| Crystal | Space group | Case | Theory | Remark | Result |
|---|---|---|---|---|---|
| IGZO | No. 10 | V_O defect, with an ordered cation distribution, O site with local environment 3 In + 1 Zn, mean neighbour distance 2.12 Å, net spin moment 0 μB when the charge is +2 and 1 μB when it is +1, in a metastable geometry when it is +2 | HSE06 | one charge is never the lowest (negative U); such energies were too low in their lab check | vertical absorption energy for exciting an electron from the defect at charge +1 to the conduction band 1.41 eV; vertical photoluminescence energy for hole capture at charge +1 1.61 eV |
| Ti(NH₂)Br₄* dissociation to Ti(NH₂)Br₃* + Br* on the TiN(100) surface exposing both N and Ti | - | - | RPBE//rev-vdW-DF2 | - | forward activation barrier from the adsorbed reactant 0.47 eV |
| amorphous TiO₂ film surface with an areal OH density of 4.1/nm² | - | reaction O-H* + Ru(PhEt)(Et-chd) → O-Ru(PhEt)(Et-chd·H)* (Ru(PhEt)(Et-chd) = (1-ethyl-1,4-cyclohexadiene)(ethylbenzene)ruthenium), supercell area of 1.46 nm² | rev-vdW-DF2//r²SCAN+rVV10 | not checked against measurements; one patch of a glass that a learned potential made | annealed-surface reaction energy, separated reactants to adsorbed products -1.34 eV |
| wurtzite cadmium selenide | No. 186 | Co_Cd defect | r²SCAN+rVV10 | - | distance between Co and its nearest neighbor Se in the 0 charge state 2.43 Å; off-centre displacement of the Co atom at charge 0 0.02 Å |
| amorphous SiO₂ film surface with an areal OH density of 4.1/nm² | - | reaction O-H* + Ru(EtCp)(NC4H4) → O-Ru(EtCp)* + pyrrole (Ru(EtCp)(NC4H4) = (ethylcyclopentadienyl)(pyrrolyl)ruthenium), supercell area of 1.45 nm² | ωB97M-V//r²SCAN+rVV10 | not checked against measurements; one patch of a glass that a learned potential made; the slab has a lower form | energy of the adsorbed products relative to the separated reactants -0.57 eV; reaction energy including product desorption, relative to the separated reactants 0.74 eV; reaction energy from the separated reactants to the separated products, with the surface annealed 0.53 eV; desorption energy E_des of the gas-phase product 1.32 eV |
| bare Ru(0001) versus amorphous Al2O3 with 7.2 OH per nm² | - | initial uptake of tricarbonyl(trimethylenemethane)ruthenium after the inhibitor butanal (100 Pa; a layer with a one-molecule gap in each cell wherever it stays), precursor at 10 Pa | transition-state theory on r²SCAN+rVV10 (no better than guessing on published processes) | this method missed its lab check on sticking probabilities; first steps on ideal surfaces, not a film's selectivity; one patch of a glass that a learned potential made; the limits are for a further step that takes 1 s or no time; the slab has a lower form; this approach missed its lab check on selectivity; uptake on Al2O3 is rough; uptake on Ru(0001) is rough | lower bound on log10(r_uptake on Ru(0001) / r_uptake on Al₂O₃) at 150 °C 8.3; lower bound on log10(r_uptake on Ru(0001) / r_uptake on Al₂O₃) at 250 °C 7.3; lower bound on log10(r_uptake on Ru(0001) / r_uptake on Al₂O₃) at 350 °C 6.5; upper limit of the log10 uptake-rate ratio Ru(0001)/Al₂O₃ at 150 °C 10.6; upper limit of the log10 uptake-rate ratio Ru(0001)/Al₂O₃ at 250 °C 9.2; upper limit of the log10 uptake-rate ratio Ru(0001)/Al₂O₃ at 350 °C 9.5 |
| formation of [Ti(HCO₃)(OH)₃(H₂O)₂] from [Ti(OH)₄(H₂O)₂], HCO₃⁻ and H⁺ in aqueous solution with release of H₂O | - | ligand, in any protonation state: carbonate | r²SCAN-D4/SMD//B3LYP-D4 with 12 explicit outer waters | not checked against measurements, and ωB97M-V/SMD's mean absolute error on binding constants is 1.8 log units | log_10 K (25 °C) 8.9 |
| (2×1)-reconstructed Si(100) surface with each dimer atom capped by one H | - | reacted acetone (turned into C3H7O (with H from the slab, on Si)), surface coverage 0.85 nm⁻² | r²SCAN on r²SCAN+rVV10 geometries | other products may be lower | adsorbate-induced vacuum level shift relative to the adsorbate-free surface -0.13 eV |
| gas-phase reaction HfF4(NH2Me) → HfF4 + MeNH2 | - | - | PBE0-D3(BJ) | - | reactant Hf-N distance to the leaving group 2.406 Å; summed Wiberg-Mayer bond order to the departing ligand 0.32; relaxed force constant of the breaking bond 91 N/m; Bader charge of the leaving ligand in the reactant 0.10 e; ΔE_elec for dissociation into unrelaxed fragments 139 kJ/mol |
| zinc-blende boron phosphide | No. 216 | Liᵢ defect, charge state +1, free-carrier scattering neglected, defect concentration 1 × 10²⁰ cm⁻³ | r²SCAN + T-matrix and Boltzmann transport | this method missed its lab check on dopants that give free carriers | ⟨τph-def⁻¹⟩ at 1.5 THz 0.0077 ns⁻¹; ⟨τph-def⁻¹⟩ at 2 THz 0.025 ns⁻¹; ⟨τph-def⁻¹⟩ at 3 THz 0.13 ns⁻¹; ⟨τph-def⁻¹⟩ at 4 THz 0.46 ns⁻¹; ⟨τph-def⁻¹⟩ at 6 THz 3.7 ns⁻¹; ⟨τph-def⁻¹⟩ at 8 THz 27 ns⁻¹ |
| the reaction Mo(cyclo[CCHCHCHCH])* → Mo* + cyclo[CCHCHCHCH]* on Mo(111) | - | - | r²SCAN+rVV10//rev-vdW-DF2 | this method puts whole depositions too far uphill | energy of reaction with all species adsorbed separately 0.27 eV |
| O interstitial in 3:1:1 (In:Ga:Zn) amorphous In-Ga-Zn oxide | - | at a site where it rests at charge 0 as a peroxide ion, with O bonded to Zn at 1.97 Å, Ga at 2.04 Å, and O bonded to In at 2.09 Å, In at 2.19 Å, Fermi level at the conduction band minimum, against ½O2 | HSE06 (relaxed in HSE06) | a learned potential made the glass; not checked against measurements, and a related check on crystals missed; one site in one model | formation energy in charge state 0 0.63 eV; formation energy in charge state -1 0.96 eV; formation energy in charge state -2 -0.18 eV |
| amorphous 2:1:2 indium-gallium-zinc oxide | - | Ga atom (bonded to 4 O; 3.60 Å from the defect) at an O vacancy holding one H (charge +1; as H on metal; the missing O was bonded to 1 In, 1 Ga and 1 Zn; nearest metals Ga at 1.6 Å, Zn at 2.0 Å, In at 2.4 Å, Zn at 3.5 Å and Zn at 3.7 Å) | r²SCAN | not checked against measurements; a learned potential made the glass; without the cell's charged background, about 0.2 eV higher per unit of positive charge; with the core hole its sign may differ | Ga 1s XPS binding energy shift (initial-state approximation) referenced to the mean of all Ga sites in the defect-free film 0.33 eV; change in the atom's initial-state Ga 1s binding energy on introducing the defect 0.27 eV |
| the gas-phase dissociative electron attachment e⁻ + ZrClBr3 → ZrClBr2 + Br⁻ | - | - | CCSD(T)//ωB97X-D3(BJ) | not checked against measurements | 0 K thermochemical threshold energy 0.93 eV |
| amorphous Al₂O₃ (7.2 F nm⁻²) | - | reaction Al* + 3 F* + 2 Si(CH3)3(OCH3)(g) → Al vacancy + AlF(OCH3)2(g) + 2 SiF(CH3)3(g) at a top Al atom (originally bonded to 2 O and 2 F), cell area 1.11 nm² | RPBE//r²SCAN+rVV10 | r2SCAN+rVV10 missed its lab check on which materials etch; one patch of a glass that a learned potential made; the surface is metastable, as it has a lower form | overall energy of reaction per atom etched 1.59 eV |
| reaction Mo((CH3)3CN)2(N(CH3)2)2(NH)* → Mo((CH3)3CN)2(N(CH3)2)2* + NH* on Mo/N-terminated β-Mo2N(001) | - | - | optB88-vdW//rev-vdW-DF2 | this method puts whole depositions too far uphill | energy of reaction with all species adsorbed separately -1.36 eV |
| the reaction CHCHO* → C2H2* + O* on W(110) | - | - | RPBE//rev-vdW-DF2 | - | forward activation barrier from the adsorbed reactant 0.24 eV |
| gas-phase ion-pair dissociation e⁻ + CrOBr₂ → CrBr₂⁺ + O⁻ + e⁻ | - | - | PBE0-D3(BJ)//ωB97X-D3(BJ) | not checked against measurements | 0 K thermochemical threshold energy 12.39 eV |
| Sn at the coincidence interface of Cu(111) with N-terminated wurtzite AlN(000-1) | - | one solute atom per 0.72 nm², matched at 13:9 surface cells, rotated by 13.9°, AlN strained by -2.2% and -2.2% | GGA-PBEsol | the same calculation in r2SCAN missed its lab check; an idealized interface, with no sites tried inside the AlN; the fracture surfaces are metastable; the conductor would break within itself first | Rice-Wang change in work of separation per solute atom, solute on the Cu fracture surface (negative if embrittling) -0.90 eV |
| polar o-ZrO₂ with 6.25% of the cations replaced by Ge | - | lattice-matched to the polar phase's (001) plane under -2% biaxial strain, own minimum-energy orientation, cation disorder from a single Zr₃₀Ge₂O₆₄ SQS | HSE06 on r²SCAN+rVV10 geometries | not checked against measurements | highest occupied state relative to that of the polar Pca2_1 film (anion alignment) -0.05 eV; conduction-band-minimum shift from the polar Pca21 film's value, anion-aligned -0.06 eV |
| w-GaN:In with In at 33.3% of cation sites | - | (0001) film, in-plane biaxial strain +3%, a single quasi-random Ga₃₂In₁₆N₄₈ configuration | LDA | not checked against measurements | squared thickness-mode coupling factor k_t² 5.9 % |
| N at the (101̄1)[12̄10] symmetric tilt boundary in hexagonal close-packed Ru | - | interstitial site, solute coverage 7.6 atoms/nm² | r²SCAN | - | minimum N-Ru internuclear distance 1.93 Å; q_Bader(N solute) -1.03 e; normal expansion relative to the clean grain boundary 0.44 Å |
| CH3CH2CH2CH3 adsorbed on Ni/Si-terminated NiSi(111) | - | - | detailed balance with unit sticking on r²SCAN+rVV10//rev-vdW-DF2 | the same calculation in rev-vdW-DF2 missed its lab check on binding energies | log10 k_des (s⁻¹) at 200 °C 11.2; log10 k_des (s⁻¹) at 300 °C 11.9; log10 k_des (s⁻¹) at 400 °C 12.3 |
| normal near-interfacial Si-Si bond (H added) in SiO₂-on-Si(001) model 3 | - | Si side of interface 1, d = 1.6 Å | r²SCAN | one site in one model; the passivant doesn't stay bonded at the defect; the defect moves or rebonds away from this site; not checked against measurements | energy required to remove the H atom to a free neutral atom at fixed defect charge 0 1.88 eV; Eb vs. free H atom (EF at Si midgap, positive if bound) 1.88 eV; binding energy relative to an isolated H atom with the Fermi level at the Si conduction band minimum (positive = bound) 1.88 eV |
| ion-pair production in the gas phase (e + Mo(OH)₂ → Mo(OH)⁺ + OH⁻ + e) | - | - | r²SCAN-D4//ωB97X-D3(BJ) | not checked against measurements | 0 K thermochemical threshold energy 10.34 eV |
| non-polar orthorhombic (Pbcn) HfO2 with Ce on 6.25% of the cation sites | - | clamped to the polar phase's (111) plane at +1% biaxial strain, in its own lowest orientation, one quasi-random Hf30Ce2O64 cell | r²SCAN+rVV10 | not checked against measurements | smallest pseudocubic lattice constant 5.023 Å; length of the middle pseudocubic axis 5.195 Å; maximum pseudocubic lattice parameter 5.491 Å |
| amorphous AlN | - | reaction Al-N + NH3 → Al-NH2 + H-N of one molecule with one Al-N bond, at one 1.86 Å bond picked for a low product, with the attacked Al bonded to 4 N, and the leaving N to 4 Al at angles of 94°, 101° and 139° to the bond, in the product | r²SCAN+rVV10 | a learned potential made the glass; other bonds change too; the attacked bond doesn't fully break | internuclear distance r between the attacked aluminum and the leaving nitrogen 1.94 Å; separation between the Al under attack and the incoming molecule's N 1.95 Å; distance d(N–H) between the molecule's N and the H being transferred 3.57 Å; separation between the departing nitrogen and the hydrogen being transferred 1.03 Å |
| Al3Zr | I4/mmm | Ti on Zr's site, D023 structure | RPBE + defect scattering theory | not checked against measurements | average residual resistivity per at.% over crystal directions, dilute limit 0.286 μΩ cm per at.% |
| splitting of chemisorbed Al(CH₃)Cl₂ into adsorbed Al(CH₃)Cl and a chlorine adatom on Al-terminated Al₃Ta(110) | - | - | harmonic transition-state theory on RPBE//rev-vdW-DF2 | - | log10 k_fwd (s⁻¹) at 200 °C 8.7; log10 k_fwd (s⁻¹) at 300 °C 9.5; log10 k_fwd (s⁻¹) at 400 °C 10.0; log10 of the reverse rate coefficient in s⁻¹ per surface site at 300 °C, for unit coverages of the reacting species 12.3; log10 of the reactive sticking coefficient at 300 °C 0.0 |
| monoclinic (P21/c) ZrO2 with Se on 1.56% of the anion sites | - | Zr₃₂O₆₃Se periodic cell, no epitaxial constraint, relaxed lattice | r²SCAN+rVV10 | not checked against measurements | smallest pseudocubic lattice constant 5.139 Å; length of the middle pseudocubic axis 5.262 Å; maximum pseudocubic lattice parameter 5.271 Å |
| h-boron nitride | - | nearest-neighbor V_N–V_B pair, at the measured lattice, charge -1, spin 1/2, about C2v symmetry, nucleus: B with 3 N at 1.44 to 1.47 Å, 3.81 Å from the atom with the most spin, mean of 2 alike | HSE06 | in a test radical the isotropic part was over 25% off the all-electron value | principal ¹¹B hyperfine coupling constant of smallest magnitude 5.00 MHz; ¹¹B principal hyperfine component A2 (intermediate in magnitude) 5.17 MHz; largest-magnitude principal value of A(¹¹B) 7.25 MHz; part of the ¹¹B hyperfine constant a_iso due to core-electron spin polarization -0.23 MHz |
| Si–O bond cleavage in SiF₃-OSiH₃ (a cluster model of SiO₂) by OH⁻ in aqueous solution | - | explicit solvation by 3 further H2O, 1 mol dm⁻³ etchant, by an associative mechanism | PBE0-D3(BJ)/SMD//B3LYP-D4 | this method missed its lab check; no saddle was found, so a constrained structure stands in for it; in ωB97M-V/SMD it lies below a neighboring minimum, so is no barrier from that side | ΔG_TS1 referenced to the separate reactants (Si–O bond making and H transfer, T = 25 °C) 36.5 kJ/mol |